Compound  Symmetry  Case  Method  Remark  Elastic Debye temperature [K]
SrPdNiAl5  Imm2  -  hybrid DFT (HSE06)  -  434.9
NiCaF5  Immm, #71  -  SevenNet-0 (machine-learned potential)  doubtful: it relaxed to a cell whose proportions differ from the given one's by over 8%  371.5
2H-TaLiSe2  -  -  DFT-PBEsol  -  322.0
Cu4ZnAl  C2/m  -  DFT-PBEsol  -  342.6
TiCaN2O8  P-3, #147  -  DFT-PBEsol  -  559.3
AgHf2  Cmmm, #65  -  DFT-PBEsol  -  200.4
InSiO3  P-31m, #162  -  DFT (r2SCAN)  -  498.4
Pt3CoGe4  Pm  -  DFT-PBEsol  -  313.9
Cd3Y2Si2  C2/m, #12  -  DFT (r2SCAN)  -  301.0
Sc5AsO4  Immm  -  DFT (r2SCAN)  -  581.2
ScRb2SbS4  P2/m, #10  -  DFT (r2SCAN)  -  312.1
In5N2As2Sb  Cm, #8  -  PET-MAD-S 1.6 (machine-learned potential)  -  255.7
SrGeS2  P4/mmm, #123  -  DFT (r2SCAN)  -  343.2
PtFeSe4  P21/c, #14  -  DFT-PBEsol  doubtful  343.6
Bi2PbO6  P-31m, #162  -  DFT (r2SCAN)  -  277.9
PdAuBi2  P-3m1  at 2 GPa  WC  -  160.9
Sc3Mg5  Cmmm, #65  -  DFT (r2SCAN)  -  417.0
In5AlP4Sb2  Pmm2  -  PET-OMat-S (machine-learned potential)  -  262.5
Mo6C5  C2/m  -  DFT-PBEsol  -  569.1
SnCuNi2  P4/mmm, #123  -  DFT (r2SCAN)  -  376.1
CaBaPH  P63mc, #186  -  DFT (r2SCAN)  -  255.0
Al2Cu2AgNi3  Pmmm, #47  cell parameters taken from Pt3AgCu2Al2  DFT (r2SCAN)  -  319.8
Zn2HgBeSe4  R3m, #160  -  DFT-PBEsol  -  240.6
AlInAsSb  Pmc21, #26  cell parameters taken from InAlPSb  DFT (r2SCAN)  -  269.0